First-principles data

We ran r2SCAN meta-GGA on Al5N3As2 [I4/mmm, tetragonal] and found that its volume is 13.0 Å³ per atom.
When Ru2CuAl3 [P4/mmm, tetragonal] is calculated with SevenNet-l3i5 (machine-learned potential), the volume is 13.5 Å³ per atom.